{"formula": "InPTe", "sg": "C2/m", "xc": "MACE-MPA-0+D3(BJ) (machine-learned potential)", "remark": "without LO-TO splitting", "ω_max(Γ) [cm⁻¹]": 286}